Simulation summary

r²SCAN run on N dopant at the O site of amorphous Ga-Zn-O with cation ratio Ga:Zn = 5:1, charge 0, with N bonded to Ga at 1.91 Å, Ga at 1.96 Å, Zn at 1.97 Å, Zn at 2.18 Å (remark: a learned potential made the glass) finished: net atomic charge of that N from Bader analysis = -1.25 e
rev-vdW-DF2 run on Ru(CH3C(O)CC(CH3)O)(acac) adsorbed on Al-terminated RuAl(100), acac: acetylacetonate (remark: this method missed its lab check) finished: ΔE_form (ref. Ru(s), CH4(g), H2O(g), H2(g)) = 6.53 eV
RPBE//rev-vdW-DF2 run on cubic Mo3Si (space group Pm-3n), (111) face, outer planes as cut: Mo3/Si/Mo3/Si at depths of 0.0/0.7/1.4/2.1 Å (remark: not checked against measurements) finished: γ_surf (at mid-range chemical potentials) = 2.88 J/m^2
r²SCAN with half a core hole run on amorphous InGaZnO4 of low density (5.53 g/cm³), O atom (neighbours Ga at 1.85 Å (which has 4 O), In at 2.07 Å (4 O), In at 2.16 Å (5 O); 2.84 Å from the defect) at an O vacancy (charge +2; the missing O was bonded to 1 In, 1 Ga and 1 Zn; nearest metals Ga at 1.8 Å, Zn at 1.8 Å, In at 2.2 Å, Zn at 2.8 Å and Zn at 3.3 Å) (remark: such values missed their lab check; a learned potential made the glass) finished: change in oxygen K-edge X-ray absorption onset energy from that of the same atom without the defect = -0.62 eV, change in oxygen K-edge X-ray absorption centroid energy from that of the same atom without the defect = -0.02 eV
HSE06 (partly with r²SCAN force constants) + T-matrix and Boltzmann transport run on monoclinic HfO2, La_Hf defect, direction-averaged, q = -1, n_def = 1e20 cm⁻³, carrier-phonon scattering not included (remark: the same calculation in r2SCAN missed its lab check on dopants that give free carriers; the defect's scattering is probably a little low; the host's anharmonic force constants fit less well than usual) finished: lattice thermal conductivity κ_L at 300 K including only the force-constant perturbation of the defect = 10.8 W/m·K
HSE06+rVV10 on r²SCAN+rVV10 geometries run on Ta adatom on a free-standing GaS monolayer containing a single top-layer S vacancy (remark: not checked against measurements; the top is a crossing of two electronic states; a trap on the path costs more to leave; from below, a trap on the path costs more to leave; assumes that the spin changes freely) finished: penetration barrier from above, relative to the landing site = 2.55 eV, E_b(bottom→top) through the sheet, referenced to the landing site = 0.00 eV
B3LYP-D4/C-PCM run on TS2 (In–N bond cleavage, InN model cluster In(OH)2(H2O)-NHIn(OH)2(H2O), aqueous F⁻ etchant), 3 further explicit waters, etchant at 1 mol/L, a path on which the metal first binds the new group; at this point: In-N breaks finished: internuclear distance of the scissile In–N bond to the leaving group = 3.149 Å, imaginary frequency magnitude = 107 1/cm
ωB97M-V without VV10//ωB97X-D3(BJ) run on gaseous SiEt(OMe)3, name: ethyltrimethoxysilane (remark: not checked against measurements) finished: isotropic static electronic polarizability = 14.5 Å^3
HSE06 on r²SCAN+rVV10 geometries run on wurtzite GaN with oxygen substituted on 6.25% of anion sites and a compensating cation-vacancy concentration of 2.08% of cation sites, no applied stress or strain, modeled with a Ga47N45O3 cell (remark: this method missed its lab check) finished: theoretical band gap (counting any defect levels) = 2.76 eV
CCSD(T)//ωB97X-D3(BJ) run on gas-phase ion-pair formation e⁻ + AlMe2(nBu) → AlMe2⁻ + nBu⁺ (rearranged) + e⁻ (remark: not checked against measurements) finished: reaction threshold energy from thermochemistry at 0 K = 9.52 eV
r²SCAN+rVV10 run on hydrogenated amorphous silicon nitride (SiN:H) with 20% H (modelled as Si44N62H26), reaction Si-H + HF → Si-F + H2 of one molecule with one Si-H bond, at one 1.47 Å bond picked as typical, with the attacked Si bonded to H at 1.47, N at 1.72, N at 1.75 and N at 1.85 Å, and the leaving H to 1 Si (remark: the glass is a bond-switching model) finished: ΔE_ZPE at the TS (vs. free gas + empty glass) = -0.02 eV, change in zero-point energy on reaction, from the free gas and the empty glass to the reacted glass and the free by-product = -0.14 eV
scalar-relativistic ωB97M-V run on free pair of neutral argon and iron atoms, lowest-energy electronic solution found, vs. two non-interacting atoms (remark: not checked against measurements) finished: E_int at R = 0.2 Å = 8921.2 eV, E_int at R = 0.25 Å = 5583.8 eV, E_int at R = 0.3 Å = 3648.8 eV, E_int at R = 0.35 Å = 2453.9 eV, E_int at R = 0.4 Å = 1702.9 eV, E_int at R = 0.45 Å = 1224.3 eV